DFT results

When LiReSbBi (I4/mmm) is calculated with DFT (r2SCAN) (remark: doubtful: it includes the strain energy of another functional's geometry), the formation energy is 0.27 eV per atom.